DFT results

amorphous InGaZnO4, Zn atom (bonded to 4 O; 3.88 Å from the defect) at interstitial H (charge -1; as H on metal; nearest metals Zn at 1.7 Å, In at 1.9 Å, Zn at 2.6 Å, Zn at 3.4 Å and Ga at 3.4 Å); LAK on r²SCAN geometries (remark: such values missed their lab check; a learned potential made the glass; usually not the lowest form at this charge); quadrupole coupling C_Q of ⁶⁷Zn: -9.7 MHz